Simulation summary

According to DFT (r2SCAN), the (112) surface of Ag2MnGeTe4 [I-42m] (remark: may be polar) has a surface energy per unit area of 0.34 J m⁻². According to r2SCAN+rVV10, KAu3In4 (102) [#123] has a surface energy per unit area of 0.70 J m⁻².